DFT results

ordered Sn0.25Ge0.5Si0.25O2 (space group Cmm2, orthorhombic) was studied in HSE, where its calculated maximum gap around the Fermi energy equals 3.259 eV and its calculated E_gap (HOMO-LUMO) equals 3.259 eV. A neutral Cr vacancy in CrSi2 (space group P6422) (27-atom cell) was studied in HSEsol (remark: doubtful: the step to a band edge, which was taken from another method's bands, may not hold here), where its calculated maximum gap around the Fermi energy equals 0.241 eV and its calculated E_gap (HOMO-LUMO) equals 0.241 eV. In experiments on undoped CrSi2 (C40, P6222), the band gap is 0.35 eV (single crystal). Arsenic at the selenium position (next to 1 Hg and 3 Mg) in ordered Hg0.25Mg0.75S0.5Se0.5 (space group P3m1, trigonal) (12.5% As) was studied in HSE03, where its calculated maximum gap around the Fermi energy equals 1.327 eV, its calculated E_gap (HOMO-LUMO) equals 0.000 eV and its highest spin moment of any atom equals 0.312 Bohr magnetons. A nanosheet of Cd1 I2 (under +1% of biaxial strain in its plane) was studied in HSE, where its calculated maximum gap around the Fermi energy equals 3.562 eV and its calculated E_gap (HOMO-LUMO) equals 3.562 eV. Cerium at the lanthanum position (7-fold site) in orthorhombic La2Ti2O7 (space group Cmc2_1, orthorhombic) (1 in 8) was studied in GGA-PBE, where its calculated maximum gap around the Fermi energy equals 2.772 eV and its calculated E_gap (HOMO-LUMO) equals 0.027 eV. In the lab, undoped La2Ti2O7 (monoclinic perovskite, P21) shows a band gap of 3.8 eV. O substituting for N (next to 1 In and 3 Y) in Y3Al2InN6 (space group P31m) (16.7% O) was studied in DFT-LDA (remark: doubtful: the moment doesn't fit the electron count, so bands are partly filled on this k-mesh), where its calculated maximum gap around the Fermi energy equals 0.672 eV and its calculated E_gap (HOMO-LUMO) equals 0.000 eV. A neutral nitrogen-site vacancy (site 2 of 4) in Al1 In1 N6 Sc4 (space group Cmmm, orthorhombic) (24-atom cell) was studied in LAK, where its calculated maximum gap around the Fermi energy equals 0.575 eV and its calculated E_gap (HOMO-LUMO) equals 0.000 eV. Within PBE0, 2H-CuInO2 (remark: doubtful: the step to a band edge, which was taken from another method's bands, may not hold here) is found to have a calculated maximum gap around the Fermi energy of 2.302 eV and a calculated E_gap (HOMO-LUMO) of 2.302 eV. Within HSEsol, Al5 N6 Sc1 (space group C2/m, monoclinic) is found to have a calculated maximum gap around the Fermi energy of 3.883 eV and a calculated E_gap (HOMO-LUMO) of 3.883 eV. Arsenic at the sulfur position (4-fold site) in Br1 Pb1 S2 Sb1 (space group C2/m, monoclinic) (1 in 12) was studied in r2SCAN+rVV10, where its calculated maximum gap around the Fermi energy equals 0.918 eV and its calculated E_gap (HOMO-LUMO) equals 0.000 eV. A neutral oxygen-site vacancy (site 3 of 4) in ordered Mg2Ge0.5Si0.5O4 (space group P3m1, trigonal) (28-atom cell) was studied in PBE0@PBE, where its calculated maximum gap around the Fermi energy equals 5.345 eV and its calculated E_gap (HOMO-LUMO) equals 5.345 eV. Si-I was studied in GGA-PBEsol, where its calculated maximum gap around the Fermi energy equals 0.470 eV and its calculated E_gap (HOMO-LUMO) equals 0.470 eV. Measurements on it find a band gap of 1.12 eV (cubic, 298 K). A neutral phosphorus-site vacancy in Al1 P1 (space group Pa-3, cubic) (32-atom cell) was studied in PBE0, where its calculated maximum gap around the Fermi energy equals 1.165 eV, its calculated E_gap (HOMO-LUMO) equals 0.000 eV, its M_tot per cell equals 1 Bohr magnetons and its highest spin moment of any atom equals 0.056 Bohr magnetons. As measured, undoped Al1 P1 (phase not stated) has a band gap of 2.5 eV (rounded value). Al2 In1 N3 (space group Cm, monoclinic) was studied in r2SCAN+D3(BJ), where its calculated maximum gap around the Fermi energy equals 2.159 eV and its calculated E_gap (HOMO-LUMO) equals 2.159 eV. Phosphorus at the carbon position in beta-SiC (1 in 27) was studied in vdW-DF-C09, where its calculated maximum gap around the Fermi energy equals 1.180 eV and its calculated E_gap (HOMO-LUMO) equals 0.000 eV. When undoped SiC (β, sphalerite, F-43m) is measured, the band gap is 2.3 eV (298 K). Carbon at the germanium position in zinc-blende Si0.5Ge0.5 (space group F-43m, cubic) (6.25% C) was studied in PW91, where its calculated maximum gap around the Fermi energy equals 0.436 eV and its calculated E_gap (HOMO-LUMO) equals 0.436 eV. When Si0.5Ge0.5 (alloy, amorphous) is measured, the optical gap is 1.43 eV (film, hydrogenated a-Si,Ge:H, about 50 at.% Ge, magnetron sputtered, Tauc plot). Within GGA-PBE, germanium at the silicon position in Cr2 O4 Si1 (space group Fdd2, orthorhombic) (1 in 4) is found to have a calculated maximum gap around the Fermi energy of 1.617 eV and a calculated E_gap (HOMO-LUMO) of 1.617 eV. Within PBE0, a neutral oxygen-site vacancy (next to 1 Ge and 2 Sn) in ordered Sn0.5Ge0.5O2 (space group P2_1/c, monoclinic) (24-atom cell) is found to have a calculated maximum gap around the Fermi energy of 2.304 eV and a calculated E_gap (HOMO-LUMO) of 2.304 eV. Within PBE+D3(BJ), neutral antisite phosphorus on the indium sublattice in Al2 In1 P3 (space group P3m1, trigonal) (under -2.4% of biaxial strain in the (0001) plane ({111} on the underlying cubic axes), 24-atom cell) is found to have a calculated maximum gap around the Fermi energy of 0.533 eV and a calculated E_gap (HOMO-LUMO) of 0.000 eV. Within GGA-PBE, KRbAgAlF6 (space group F-43m) is found to have a calculated maximum gap around the Fermi energy of 3.119 eV and a calculated E_gap (HOMO-LUMO) of 3.119 eV. A nanosheet of ordered W0.5Mo0.5S2 was studied in BLYP, where its calculated maximum gap around the Fermi energy equals 1.722 eV and its calculated E_gap (HOMO-LUMO) equals 1.722 eV. Ga1 In1 O3 (space group Cm, monoclinic) was studied in GGA-PBE, where its calculated maximum gap around the Fermi energy equals 1.459 eV and its calculated E_gap (HOMO-LUMO) equals 1.459 eV. When Ga1 In1 O3 (β-Ga2O3 type, C2/m) is measured, the band gap is 3.3 eV (approximate). A nanosheet of In1 Sb1 Se2 Te1 was studied in HSEsol, where its calculated maximum gap around the Fermi energy equals 0.997 eV and its calculated E_gap (HOMO-LUMO) equals 0.997 eV. Within HSE06@PBE, selenium at the fluorine position in L-SbOF (space group Pnma, orthorhombic) (1 in 8) is found to have a calculated maximum gap around the Fermi energy of 2.521 eV, a calculated E_gap (HOMO-LUMO) of 0.996 eV, a M_tot per cell of 1 Bohr magnetons and a highest spin moment of any atom of 0.275 Bohr magnetons.